{"formula": "cubic MgIr₂Al", "sg": "#225", "xc": "r2SCAN", "intraband plasma frequency [eV]": 7.46, "square root of the mean-square Fermi velocity [×10⁵ m/s]": 11.4, "ρ·λ [×10⁻¹⁶ Ω m²]": 10.2}
{"formula": "hexagonal EuCuBi", "sg": "#194", "xc": "r2SCAN+rVV10", "intraband plasma frequency [eV]": 1.54, "square root of the mean-square Fermi velocity [×10⁵ m/s]": 3.90, "ρ·λ [×10⁻¹⁶ Ω m²]": 91.3, "minimum plasma frequency [eV]": 0.81, "maximum plasma energy ħω_p [eV]": 1.79, "best-axis ρλ [×10⁻¹⁶ Ω m²]": 70.6}
{"formula": "monoclinic La₈Au₂In", "sg": "#12", "xc": "r2SCAN", "intraband plasma frequency [eV]": 2.20, "square root of the mean-square Fermi velocity [×10⁵ m/s]": 2.75, "ρ·λ [×10⁻¹⁶ Ω m²]": 29.5, "minimum plasma frequency [eV]": 1.70, "maximum plasma energy ħω_p [eV]": 2.47, "best-axis ρλ [×10⁻¹⁶ Ω m²]": 23.2}
{"formula": "cubic Hf₂MoIr", "sg": "#225", "xc": "r2SCAN", "intraband plasma frequency [eV]": 5.37, "square root of the mean-square Fermi velocity [×10⁵ m/s]": 4.76, "ρ·λ [×10⁻¹⁶ Ω m²]": 9.97, "transport spin polarization [%]": -2}